Simulation summary

The 42 In atoms in amorphous mixed oxide of indium, gallium and zinc in the atomic proportions 3:1:1 (pristine structure from quench run 1) was studied in HSE06 on r²SCAN geometries (remark: such values missed their lab check, which had only other elements; a learned potential made the glass), where its average absolute nuclear quadrupole coupling constant C_Q of ¹¹⁵In across all sites equals 197 MHz, its mean absolute ¹¹⁵In C_Q of the 21 InO5 sites equals 192 MHz and its mean absolute ¹¹⁵In C_Q of the 20 InO6 sites equals 194 MHz.

The 24 In atoms in a-InGaZnO<sub>4</sub> at a low density of 4.75 g/cm³ (pristine structure from quench run 5) was studied in r²SCAN with semicore states (remark: such values missed their lab check, which had only other elements; a learned potential made the glass), where its average absolute nuclear quadrupole coupling constant C_Q of ¹¹⁵In across all sites equals 253 MHz, its mean absolute ¹¹⁵In C_Q of the 21 InO5 sites equals 253 MHz and its mean absolute ¹¹⁵In C_Q of the 3 InO6 sites equals 252 MHz.

Within LAK on r²SCAN geometries, the 28 In atoms in amorphous In-Ga-Zn oxide (In:Ga:Zn = 2:2:1) (defect-free, quenched sample 1) (remark: such values missed their lab check, which had only other elements; a learned potential made the glass) is found to have an average absolute nuclear quadrupole coupling constant C_Q of ¹¹⁵In across all sites of 195 MHz, a mean absolute ¹¹⁵In C_Q of the 12 InO5 sites of 207 MHz and a mean absolute ¹¹⁵In C_Q of the 15 InO6 sites of 179 MHz.

Within r2SCAN meta-GGA, the 18 In atoms in amorphous mixed oxide of indium, gallium and zinc in the atomic proportions 1:1:2 (pristine structure from quench run 2) (remark: such values missed their lab check, which had only other elements; a learned potential made the glass) is found to have an average absolute nuclear quadrupole coupling constant C_Q of ¹¹⁵In across all sites of 220 MHz, a mean absolute ¹¹⁵In C_Q of the 11 InO5 sites of 212 MHz and a mean absolute ¹¹⁵In C_Q of the 7 InO6 sites of 233 MHz.

The 72 In atoms in amorphous In2O3 (defect-free, quenched sample 2) was studied in r²SCAN with semicore states (remark: such values missed their lab check, which had only other elements; a learned potential made the glass), where its average absolute nuclear quadrupole coupling constant C_Q of ¹¹⁵In across all sites equals 216 MHz, its mean absolute ¹¹⁵In C_Q of the 41 InO5 sites equals 227 MHz and its mean absolute ¹¹⁵In C_Q of the 28 InO6 sites equals 200 MHz.

The 18 In atoms in amorphous mixed oxide of indium, gallium and zinc in the atomic proportions 1:2:1 (pristine structure from quench run 3) was studied in HSE06 on r²SCAN geometries (remark: such values missed their lab check, which had only other elements; a learned potential made the glass), where its average absolute nuclear quadrupole coupling constant C_Q of ¹¹⁵In across all sites equals 232 MHz, its mean absolute ¹¹⁵In C_Q of the 7 InO5 sites equals 230 MHz and its mean absolute ¹¹⁵In C_Q of the 11 InO6 sites equals 234 MHz.

The 24 In atoms in amorphous In-Ga-Zn oxide (In:Ga:Zn = 2:1:3) (defect-free, quenched sample 1) was studied in r²SCAN with semicore states (remark: such values missed their lab check, which had only other elements; a learned potential made the glass), where its average absolute nuclear quadrupole coupling constant C_Q of ¹¹⁵In across all sites equals 213 MHz, its mean absolute ¹¹⁵In C_Q of the 5 InO5 sites equals 245 MHz and its mean absolute ¹¹⁵In C_Q of the 18 InO6 sites equals 205 MHz.

The 18 In atoms in amorphous In-Zn oxide (In:Zn = 1:3) (defect-free, quenched sample 1) was studied in r²SCAN with semicore states (remark: such values missed their lab check, which had only other elements; a learned potential made the glass), where its average absolute nuclear quadrupole coupling constant C_Q of ¹¹⁵In across all sites equals 220 MHz, its mean absolute ¹¹⁵In C_Q of the 8 InO5 sites equals 240 MHz and its mean absolute ¹¹⁵In C_Q of the 9 InO6 sites equals 210 MHz.